DFT results

compound	system	functional	remark	result
monoclinic HfO2(-111) hydroxylated to 2.3 bridged and 2.3 terminal OH groups/nm²	surface Hf atom (bonded to 6 O, and to N of the adsorbate; 1.5 Å below the adsorbate-free surface's top heavy atom) beside the adsorbed product of the step O-Hf(NEt2)3* + H2O → O-Hf(NEt2)2(OH)* + HNEt2 (earlier: Hf(NEt2)4 binds at O-H and loses NEt2 as HNEt2), coverage 0.76 per nm²	PBEsol ΔSCF on r2SCAN+rVV10 geometries	its lab check passed, but had no case like this; the product may have lower forms; less sure for a transition metal in a compound	core-level Hf 4f7/2 binding-energy shift (relative to the substrate's own line) 0.08 eV
hydroxylated α-cristobalite SiO2(101) (single silanols, 4.9 OH/nm²)	Hf atom (in Cl3Hf; bonded to 3 Cl, and to 2 O of the surface) of the adsorbed product of the step O-H* + HfCl4 → O-HfCl3* + HCl, coverage 0.61 per nm²	HSE06 ΔSCF on r2SCAN+rVV10 geometries	not checked against measurements; the product may have lower forms; less sure for a transition metal in a compound	core-level Hf 4f7/2 binding-energy shift (relative to Hf bonded to 4 Cl in gaseous HfCl4) -0.99 eV